According to r2SCAN, Hf3Ir2Si3 (Cmcm) has a mean net atomic charge of Hf from Bader analysis of 1.57 e, a mean net atomic charge of Ir from Bader analysis of -1.97 e and a mean net atomic charge of Si from Bader analysis of -0.25 e.